Computed values

Compound & Space group & System & Method & Remark & Static permittivity \\
\hline
CsSrCO$_{3}$F & P$\bar{6}$m2, no. 187 & +1.5% biaxial strain in the (11-20) plane & r²SCAN+D3(BJ)-ATM & - & 6.7 \\
Cs$_{5}$H$_{3}$F$_{2}$ & C2/m, no. 12 & -1.2% biaxial strain in the (001) plane & PBEsol & - & 9.6 \\
TlAt & Fm$\bar{3}$m, no. 225 & - & PBEsol & - & 19.8 \\
ScSO & Cm, no. 8 & - & PBEsol & - & 19.6 \\
Mg$_{2}$Zn$_{3}$CdSe$_{2}$Te$_{4}$ & C2, no. 5 & - & PBEsol & doubtful & 10.3 \\
Na2CuGaF6 & C2/m & on the lattice of Ag2CuGaF6 & r2SCAN & - & 6.2 \\
AgLaO2 & R-3m & - & PBEsol & - & 11.9 \\
KAlSiO$_{4}$ & I$\bar{4}$, no. 82 & +3.6% biaxial strain in the (110) plane & PBEsol & - & 6.6 \\
BaBiO$_{2}$I & I4mm, no. 107 & +6.75% shear strain between [100] and [001] & r2SCAN & - & 24.6 \\
InGaTeS$_{5}$ & P1, no. 1 & - & r2SCAN & - & 14.0 \\
CsRhTe$_{2}$ & R$\bar{3}$m, no. 166 & - & PBEsol & doubtful & 19.6 \\
Cs$_{4}$AuLiAs$_{2}$ & C2/m, no. 12 & - & r2SCAN & - & 13.1 \\